Simulation summary

## Hf4ZrC4 (space group I4/m)
PBEsol results
DOS within ~0.4 eV of E_F: 0.279 states/eV per atom

## BaPbZr2O6 (space group Cm), neutral vacancy on the O sublattice (site 3 of 4), 30-site supercell, all Δμ = 0 relative to the elemental phases
HSE06 results
remark: doubtful: it includes the strain energy of another functional's geometry
E_f: 5.06 eV